First-principles data

hydrogen interstitial near the heterointerface of an amorphous HfO<sub>2</sub> film on amorphous SiO<sub>2</sub>, site in a-HfO<sub>2</sub> at 5.5 Å from interface no. 2, bound to 1 O in the +2 state and to 3 Hf in the -1 state, Fermi energy at the a-HfO<sub>2</sub> valence band edge, vs. H<sub>2</sub> molecules
functional: HISS
remark: one site in one model; its depth differs with its charge; not checked against measurements
E<sub>f</sub> (q = -1): 5.02 eV

oxygen interstitial near the heterointerface of an amorphous HfO<sub>2</sub> film on amorphous InGa<sub>3</sub>Zn<sub>2</sub>O<sub>8</sub>, 0.0 Å into the amorphous HfO2 from interface 2, bonded to 2 O at charge +2, bonded to 2 Hf + 1 In + 1 Zn at charge -2, Fermi level at the VBM of amorphous InGa3Zn2O8, against O2 molecules
functional: HSE06 hybrid DFT
remark: one site in one model; its depth differs with its charge; not checked against measurements
E<sub>f</sub> (q = +2): -0.80 eV
E<sub>f</sub> (q = +1): -0.41 eV

CH3CH2CH2 adsorbed on Rh(100)
functional: r²SCAN+rVV10//rev-vdW-DF2
remark: the same calculation in rev-vdW-DF2 missed its lab check
energy of formation from CH<sub>4</sub>(g) and H<sub>2</sub>(g): 1.38 eV

N adatom on Cp-covered Ru(0001) (1.9 Cp nm⁻²), in-plane cell area 1.59 nm²
functional: r²SCAN+rVV10//rev-vdW-DF2
remark: the same calculation in rev-vdW-DF2 missed its lab check on clean surfaces
energy of formation from NH<sub>3</sub>(g) and H<sub>2</sub>(g): -0.34 eV

Al(CH3CH(CH2)CH3)Cp adsorbed on Al/Ru-terminated RuAl(110)
functional: optB88-vdW//rev-vdW-DF2
remark: the same calculation in rev-vdW-DF2 missed its lab check; an adsorbate's ring lies on the surface, and has nearly left its metal; some starts fell apart, so it may be short-lived
reaction energy of formation from solid aluminum, gaseous CH<sub>4</sub> and gaseous H<sub>2</sub>: 5.45 eV

an O vacancy in amorphous In-W-Zn oxide (In:W:Zn = 3:1:2), mean over 3 sites with 3 In + 1 Zn around the O site, Fermi level at the conduction band minimum, against ½O2
functional: HSE06 hybrid DFT
remark: a learned potential made the glass; not checked against measurements; single trapped electrons weren't searched, and may be lower in hybrids; some of its traps are shallow in r2SCAN, and may ionise in a larger cell; at some sites another trap is over 1 eV lower
E<sub>f</sub> (q = 0): 3.21 eV

interstitial O near the interface of HfO2 on GaN(0001), 1.0 Å into the amorphous HfO2 from interface 1, the Ga face, (0001), of GaN against HfO2, bonded to 2 Ga + 1 N at charge +2, bonded to 1 Ga + 2 Hf at charge -2, Fermi level at the VBM of GaN, against O2 molecules
functional: r2SCAN meta-GGA
remark: one site in one model; its depth differs with its charge; not checked against measurements
E<sub>f</sub> (q = +1): 0.67 eV

SiH<sub>3</sub> on Pt(111)
functional: rev-vdW-DF2
remark: this method missed its lab check
energy of formation from SiH<sub>4</sub>(g) and H<sub>2</sub>(g): -1.25 eV